Si: the Si(001) surface with 1 B, 1 Cl and 2 H added, structure ddaa42
functional: r2SCAN
ΔE vs. initial structure: -4.32 eV